Gd2SBr2 (R-3m, no. 166) / HSE06 / computed band gap: 0.00 eV